formula  space group  case  functional  result
HfZr19Ga12O4  Amm2  -  r²SCAN  unit-cell edge length a 11.41 Å; b-axis length 13.92 Å; unit-cell parameter c 8.036 Å
CuAu-type IrNb  -  Ir-site Ta, 1 in every 16 substituted  r²SCAN  unit-cell edge length a 2.879 Å; unit-cell parameter c 3.872 Å; average bond length at the dopant site (12 nearest neighbors) 2.912 Å; relative change in volume per atom 1.338 %
tetragonal Al3MgZr12  No. 123  Al-site Ni (site 2 of 2), 1 in every 6 substituted  r²SCAN  unit-cell edge length a 4.387 Å; unit-cell parameter c 17.57 Å; average bond length at the dopant site (12 nearest neighbors) 3.073 Å; relative change in volume per atom -0.812 %
MgS  Pmmn  -  HSE06  unit-cell edge length a 4.042 Å; b-axis length 12.39 Å; unit-cell parameter c 5.872 Å
tetragonal Al3Cu2Ir  No. 123  -  r²SCAN  unit-cell edge length a 3.001 Å; unit-cell parameter c 8.726 Å
HgZnSe2  P3m1  -  r²SCAN  unit-cell edge length a 4.166 Å; unit-cell parameter c 27.67 Å
monoclinic Cd2HgS3  No. 8  S-site Se (site 2 of 6), 1 in every 18 substituted  r²SCAN  unit-cell edge length a 15.42 Å; b-axis length 4.186 Å; unit-cell parameter c 9.944 Å; average bond length at the dopant site (4 nearest neighbors) 2.640 Å; relative change in volume per atom 0.729 %
triclinic As2PS3Y6  No. 2  S-site Br (site 2 of 2), 1 in every 9 substituted  r²SCAN  unit-cell edge length a 4.018 Å; b-axis length 8.022 Å; unit-cell parameter c 8.974 Å; average bond length at the dopant site (6 nearest neighbors) 2.993 Å; relative change in volume per atom 0.997 %
monoclinic Ga3IrSc3  No. 12  Ga-site Al (next to 1 Ga and 3 Ir), 1 in every 18 substituted  r²SCAN  unit-cell edge length a 10.13 Å; b-axis length 3.997 Å; unit-cell parameter c 13.70 Å; average bond length at the dopant site (4 nearest neighbors) 2.528 Å; relative change in volume per atom 0.045 %
tetragonal Al2CNSc6  No. 139  Al-site Zn, 1 in every 6 substituted  r²SCAN  unit-cell edge length a 6.293 Å; unit-cell parameter c 8.897 Å; average bond length at the dopant site (12 nearest neighbors) 3.132 Å; relative change in volume per atom -0.154 %
monoclinic Ni2Si3Zr2  No. 11  -  r²SCAN  unit-cell edge length a 3.863 Å; b-axis length 6.412 Å; unit-cell parameter c 8.505 Å
tetragonal Cu2RhTi  No. 123  -  r²SCAN  unit-cell edge length a 3.620 Å; unit-cell parameter c 3.998 Å
tetragonal Ge2Mn2Sr  No. 139  Ge-site In, 1 in every 10 substituted  r²SCAN  unit-cell edge length a 4.361 Å; unit-cell parameter c 11.24 Å; average bond length at the dopant site (4 nearest neighbors) 2.719 Å; relative change in volume per atom 2.200 %
Cu8GaAl2  P-1  Au substituting for Cu (site 3 of 4), 1 in 24  r²SCAN  unit-cell edge length a 3.738 Å; b-axis length 5.882 Å; unit-cell parameter c 6.771 Å; average bond length at the dopant site (12 nearest neighbors) 2.666 Å; relative change in volume per atom 1.723 %
hexagonal AlC2Nb4Zn  No. 187  Nb-site W (site 1 of 2), 1 in every 16 substituted  r²SCAN  unit-cell edge length a 3.125 Å; unit-cell parameter c 13.71 Å; average bond length at the dopant site (3 nearest neighbors) 2.136 Å; relative change in volume per atom -0.665 %
rhombohedral N8TaY3Zr3  No. 166  Zr-site Nb, 1 in every 12 substituted  r²SCAN  unit-cell edge length a 6.503 Å; unit-cell parameter c 16.53 Å; average bond length at the dopant site (6 nearest neighbors) 2.262 Å; relative change in volume per atom -0.472 %